At the DFT (r2SCAN) level, Mg2Cd2HgSeTe4 (space group C2) shows an electron band mass of 0.13 m_0.

At the rev-vdW-DF2 level, Sn₂PtS₆ (space group C2/m) shows an electron band mass of 0.44 m_0.